[DFT (PBEsol)] HfZrO4 (P2_1/m, no. 11): ⟨d⟩ from the Hf site to its 5 NNs = 2.079 Å